First-principles data

| Formula | Symmetry | Method | Result |
|---|---|---|---|
| monoclinic Si6CSn3Ge2 | C2 | PET-OMAD-S (machine-learned potential) | isotropic shear modulus μ (Hill approximation) 38.11 GPa; Hill Young's modulus E_H 98.32 GPa; max. Γ phonon freq. (computed cell) 619.7 cm⁻¹; energy relative to the composition-weighted average of Si6CGe5 and Si6CSn5 in their C2 forms 42.13 meV atom⁻¹; Hill-averaged Poisson ratio 0.290; longitudinal wave velocity of the polycrystalline aggregate 5.401 km s⁻¹ |
| CaHfV2O8 | I-4m2 | GGA-PBEsol | isotropic shear modulus μ (Hill approximation) 55.93 GPa; Hill Young's modulus E_H 149.0 GPa; c11 264.8 GPa; c12 56.21 GPa; c13 91.61 GPa |
| tetragonal WFeIrRh | I-4m2 | PET-OMat-S (machine-learned potential) | isotropic shear modulus μ (Hill approximation) 132.9 GPa; Hill Young's modulus E_H 327.6 GPa; c11 294.4 GPa; c12 125.9 GPa; c13 163.4 GPa; c33 373.5 GPa |
| Ta3In | Pm-3n | PET-OMat-S (machine-learned potential) | isotropic shear modulus μ (Hill approximation) 30.38 GPa; Hill Young's modulus E_H 86.13 GPa; ΔE (vs. P4/mmm phase) 58.32 meV atom⁻¹; Hill-averaged Poisson ratio 0.417; longitudinal wave velocity of the polycrystalline aggregate 3.843 km s⁻¹; speed of sound (shear waves, polycrystal) 1.447 km s⁻¹ |
| tetragonal ScCoRhSi2 | I-4m2 | SevenNet-l3i5 (machine-learned potential) | isotropic shear modulus μ (Hill approximation) 50.39 GPa; Hill Young's modulus E_H 136.5 GPa; c11 208.2 GPa; c12 130.8 GPa; c13 121.1 GPa; c33 243.7 GPa |
| trigonal LaInGe | P3m1 | PET-OMAD-S (machine-learned potential) | isotropic shear modulus μ (Hill approximation) 17.71 GPa; Hill Young's modulus E_H 47.43 GPa; c11 92.12 GPa; c12 31.49 GPa; c13 49.14 GPa; c33 45.47 GPa |
| tetragonal SrIr2In2 | I4/mmm | PET-OMat-S (machine-learned potential) | isotropic shear modulus μ (Hill approximation) 24.44 GPa; Hill Young's modulus E_H 67.56 GPa; c11 135.1 GPa; c12 53.22 GPa; c13 88.18 GPa; c33 152.5 GPa |
| hexagonal Ru3Sb | P63/mmc | SevenNet-0 (machine-learned potential) | isotropic shear modulus μ (Hill approximation) 31.38 GPa; Hill Young's modulus E_H 89.63 GPa; c11 269.6 GPa; c12 176.1 GPa; c13 180.5 GPa; c33 260.2 GPa |
| monoclinic Co3Ag2Cu | C2/m | PET-OMat-S (machine-learned potential) | isotropic shear modulus μ (Hill approximation) 46.35 GPa; Hill Young's modulus E_H 124.1 GPa; Hill-averaged Poisson ratio 0.339; longitudinal wave velocity of the polycrystalline aggregate 4.504 km s⁻¹; speed of sound (shear waves, polycrystal) 2.225 km s⁻¹; Θ_D (elastic) 312.5 K |
| LuScAs2O8 | I-4 | Hartree-Fock | isotropic shear modulus μ (Hill approximation) 86.78 GPa; Hill Young's modulus E_H 223.2 GPa; max. Γ phonon freq. (computed cell) 944.0 cm⁻¹; energy relative to the composition-weighted average of LuAsO4 and ScAsO4 in their I41/a forms 10.56 meV atom⁻¹; Hill-averaged Poisson ratio 0.286; longitudinal wave velocity of the polycrystalline aggregate 6.786 km s⁻¹ |
| triclinic Al4S4IClBr2 | P1 | rVV10 | isotropic shear modulus μ (Hill approximation) 8.73 GPa; Hill Young's modulus E_H 22.27 GPa; max. Γ phonon freq. (computed cell) 523.3 cm⁻¹; energy relative to the composition-weighted average of Al2S2ClBr and Al2S2IBr in their Cm forms -0.509 meV atom⁻¹; Hill-averaged Poisson ratio 0.276 |
| tetragonal Cu2TlAlS4 | I-42m | GGA-PBEsol | isotropic shear modulus μ (Hill approximation) 27.84 GPa; Hill Young's modulus E_H 74.54 GPa; c11 99.01 GPa; c12 65.98 GPa; c13 65.91 GPa; c33 99.94 GPa |
| cubic Zr3ZnC | Pm-3m | PET-MAD-S 1.6 (machine-learned potential) | isotropic shear modulus μ (Hill approximation) 90.03 GPa; Hill Young's modulus E_H 222.8 GPa; c11 295.9 GPa; c12 64.17 GPa; c44 75.98 GPa; Hill-averaged Poisson ratio 0.237 |
| rhombohedral Zr2Mo2C3 | R-3m | PET-OMat-S (machine-learned potential) | isotropic shear modulus μ (Hill approximation) 106.7 GPa; Hill Young's modulus E_H 276.7 GPa; c11 399.6 GPa; c12 137.2 GPa; c13 148.9 GPa; c33 366.9 GPa |
| tetragonal NbMoSi4 | P4/mmm | SevenNet-0 (machine-learned potential) | isotropic shear modulus μ (Hill approximation) 57.74 GPa; Hill Young's modulus E_H 156.9 GPa; c11 256.4 GPa; c12 145.2 GPa; c13 122.9 GPa; c33 382.3 GPa |
| cubic cesium auride oxide (Cs3AuO) | Pm-3m | GGA-PBEsol | isotropic shear modulus μ (Hill approximation) 6.69 GPa; Hill Young's modulus E_H 17.56 GPa; c11 26.26 GPa; c12 10.37 GPa; c44 5.96 GPa; Hill-averaged Poisson ratio 0.313 |